Computed values

r2SCAN gives a dilute Zn solute in Hf6CO (space group P-31c) (remark: it replaces Hf; with a chemical potential of -0.06 eV for the replaced atom) a heat of solution from its element of 1.63 eV.